Within SCAN, a (110)-cut slab of strontium sulfide SrS (≈8 Å thick, Sr → Ba substitution at the outermost Sr sites) is found to have an ionization potential (IP) of 3.70 eV.
Within GGA-PBEsol, an Al_{Pb} center in PbSiC2 in #115 (1 out of 8) is found to have a substitutional energy of -2.41 eV.
Within WC, the (110) surface of rock-salt PbSe in Fm-3m (6.6 Å film) is found to have a workfunction of 4.30 eV.
Within LAK, a neutral Vac_{O} center (site 2 of 4) in LuScSi2O7 in #5 (33-atom cell, chemical potentials of the pure elements) (remark: doubtful: it includes the strain energy of another functional's geometry) is found to have an energy of formation of 6.53 eV.
Within revPBE+D3(BJ), a two-dimensional (2D) nanosheet of 4H-SnS2 (3-layer slab) (remark: doubtful) is found to have a CBM depth below vacuum of 5.55 eV. Measurements on SnS2 (P-3m1) find an electron affinity of 4.16 eV (single crystal, 300 K, slight surface contamination, possible band bending, XPS and IPES).
A Pt_{Fe} center in intermetallic TiFe in #221 (1 out of 16) was studied in GGA-PBEsol, where its lattice parameter a equals 2.928 Å, its average distance from the dopant site to its 8 nearest neighbors equals 2.611 Å and its ΔV/V (per-atom volumes) equals 1.596 %.
Ge substituting for As (site 2 of 5) in Al6As5Sb in P3m1 (1 in 20) was studied in GGA-PBE (remark: doubtful: the moment doesn't fit the electron count, so bands are partly filled on this k-mesh), where its calculated widest gap in the density of states around EF equals 0.654 eV and its calculated HOMO-LUMO energy gap ΔEHL equals 0.000 eV.
The (001) face of lithium cobalt arsenide LiCoAs in #129 (d_slab = 6.1 Å) was studied in LDA (remark: doubtful), where its workfunction equals 3.20 eV.
Within GFN1-xTB (tight binding), SiGe in #225 is found to have a Voigt–Reuss–Hill shear modulus of 42.27 GPa, an E_VRH of 112.4 GPa, a c11 of 186.4 GPa, a c12 of 71.53 GPa, a c44 of 34.37 GPa and a ν (Hill average) of 0.329.
Within GGA-PBEsol, a two-dimensional (2D) nanosheet of SnGeS2 is found to have an ionization potential (IP) of 4.64 eV.
Within GGA-PBEsol, the (100) face of lanthanum nickel germanide LaNi2Ge2 in #139 (d_slab = 8.3 Å) is found to have a surface energy σ of 1.41 J m-2.
The (100) face of bridgmanite (MgSiO3) in #62 (d_slab = 4.9 Å) was studied in GGA-PBEsol, where its mean nearest-neighbour distance equals 1.768 Å, its slab thickness between the outermost nuclei equals 4.276 Å and its shortest interatomic distance equals 1.659 Å.
A Mn_{Mg} center in magnesium vanadium bromide Mg2VBr6 in #162 (1 out of 6) was studied in GGA-PBEsol, where its total spin magnetic moment of the cell equals 14 μB and its largest atomic spin magnetic moment equals 4.360 μB.
Within vdW-DF-cx, intermetallic PdNi5 in #10 is found to have a net magnetic moment μ of 0.59 μ_B/atom.
Within LDA, a N_{O} center (site 2 of 3) in potassium lanthanum titanium oxide KLaTi2O6 in #123 (16.7% N substitution) is found to have a total spin magnetic moment of the cell of 1 μB.
Within LDA, C substituting for N (next to 1 Si) in ZnSiN2 in R3m (1 in 14) (remark: doubtful: the moment doesn't fit the electron count, so bands are partly filled on this k-mesh) is found to have a total spin magnetic moment of the cell of 0.777 μB and a largest atomic spin magnetic moment of 0.289 μB.